compound & case & method & remark & result \\
\hline
4H-SiC & cobalt interstitial (Co$_\text{i}$), most stable geometry for each charge state & DD-r²SCAN & not checked against measurements & lowest diagonal component of the elastic dipole tensor in its principal axes, for charge state +1 and a Fermi level at the valence band edge (positive if it swells the crystal) 5.7 eV; intermediate principal double-force moment of the defect (elastic dipole, positive = expansive), charge +1, Fermi level at the top of the valence band 14.8 eV; P$_{max}$(q = +1, E$_{F}$ = E$_{VBM}$), largest eigenvalue of the elastic dipole tensor (positive = expansion) 14.8 eV \\
m-HfO$_{2}$ & substitutional aluminum impurity at the hafnium site neighboring a substitutional nitrogen impurity at the oxygen site (Al$_\text{Hf}$–N$_\text{O}$), most stable geometry for each charge state & hybrid DFT (HSE06) & the supercell may bias an open shell's anisotropy; not checked against measurements & lowest diagonal component of the elastic dipole tensor in its principal axes, for charge state +3 and a Fermi level at the valence band edge (positive if it swells the crystal) -2.6 eV; intermediate principal double-force moment of the defect (elastic dipole, positive = expansive), charge +3, Fermi level at the top of the valence band 6.6 eV; P$_{max}$(q = +3, E$_{F}$ = E$_{VBM}$), largest eigenvalue of the elastic dipole tensor (positive = expansion) 9.1 eV \\